Calculations on a t-ZrO₂ (100) slab in vacuum (P42/nmc, 5 cation layers) (pristine surface, indexed using lattice parameters 3.6, 3.6 and 5.2 Å) with PBEsol on r²SCAN+rVV10 geometries (remark: not checked against measurements) yield a surface energy per unit area (mean of both faces) of 1.51 J/m2, an E − E(bulk monoclinic P21/c) of 785.8 meV per cation, a ΔE_bulk of the parent phase relative to the m-phase (P21/c) of 78.7 meV per cation and an absolute vacuum-level difference between the two surfaces of 0.00 eV.

With one-shot HSE06 on r²SCAN+rVV10 orbitals and geometries, we obtain for a free-standing Hf₀.₅Zr₀.₅O₂ slab (parent phase: non-polar orthorhombic Pbcn, orientation: (111), cation layers: 5) (cations ordered in alternating Hf and Zr planes, 4 H₂O added to each face of the 48 Å² surface cell, Miller indices for a 4.9 × 5.7 × 5.2 Å cell) (remark: the same calculation in r2SCAN+rVV10 missed its lab check) a surface energy per unit area (mean of both faces, relative to the crystal and free H2O at 0 K) of -0.23 J/m2 and an average adsorption energy E_ads per H₂O molecule, referenced to the clean slab (negative if favourable) of -1.148 eV.